Calculations on a substrate-free film comprising 8 (111) cation planes of the cubic ZrO$_2$ crystal (P$\bar{4}$3m) (bare, held to its symmetry) with r2SCAN+rVV10 (remark: not checked against measurements; keeps its phase only while its symmetry is held) yield a specific surface energy (mean of both faces) of 1.39 J/m^2, a relative energy ΔE referenced to monoclinic P21/c bulk of 333.5 meV per cation, a ΔE above the lowest-energy configuration found for the same film of 17 meV per cation and a magnitude of the vacuum-level step across the film of 0.08 eV.